Calculated properties

## titanium iridium boride Ti2Ir6B [P4/mmm, no. 123]
DFT-r2SCAN results
density of states within about 0.4 eV of the Fermi level: 0.355 states/eV per atom

## LaPdSi [P63/mmc]
optPBE-vdW results
density of states within about 0.4 eV of the Fermi level: 0.805 states/eV per atom

## Cu3AsS4 [P-43m, no. 215], neutral zinc interstitial defect (Zn_i), periodic cell with 32 atoms
DFT-r2SCAN results
remark: doubtful: a label or description may not fit the structure that was computed
density of states within about 0.4 eV of the Fermi level: 0.265 states/eV per atom

## barium arsenide Ba2As [Pnma, no. 62], arsenic-site silicon (Si_As), 1 in every 8 substituted
DFT-HSE06 results
density of states within about 0.4 eV of the Fermi level: 0.608 states/eV per atom

## L12-ordered CuAu3, gold-site antimony (Sb_Au), 1 in every 24 substituted
DFT-PBEsol results
remark: doubtful
density of states within about 0.4 eV of the Fermi level: 0.319 states/eV per atom

## calcium gold copper phosphide Ca2AuCuP2 [P-6m2, no. 187], neutral gold-on-calcium antisite defect (Au_Ca), periodic cell with 24 atoms
DFT-HSE06 results
remark: doubtful: the average over energy may be far from the value at the Fermi level itself, and can even change the other way
density of states within about 0.4 eV of the Fermi level: 0.087 states/eV per atom

## CaCu3O4 [Pm-3n]
DFT-r2SCAN results
density of states within about 0.4 eV of the Fermi level: 0.394 states/eV per atom

## RhIrLa2P2O2 [P-4m2, no. 115]
HSE12s results
density of states within about 0.4 eV of the Fermi level: 0.378 states/eV per atom